Calculated properties

compound, space group, case, method, mean atomic volume [Å³/atom]
Pb7SnSe8, Fm-3m, -, LDA, 26.9
AgInCl4, I-4, at 6 GPa, r2SCAN, 22.9